ZrAgGe2 (P4/nmm) by HSE03 (remark: without LO-TO splitting) -> highest Γ-point phonon frequency 223 cm⁻¹
HfPt2Se5Te (P3m1), +1.5% biaxial strain in the (0001) plane by r²SCAN (remark: doubtful: so small a gap may close between the k-points) -> calculated band gap Eg 0.0 eV
C₉H₁₄Br₆N₂O₄ (P2₁), lattice fixed to that of C₉H₁₄Cl₆N₂O₄ by LDA (remark: doubtful) -> directionally averaged hole effective mass (harmonic mean) 6.190 m_0
vanadium aluminium carbide MAX phase by LDA (remark: doubtful: the average over energy may be far from the value at the Fermi level itself, and can even change the other way) -> density of states N(E) averaged over approximately EF ± 0.2 eV 0.553 states/eV per atom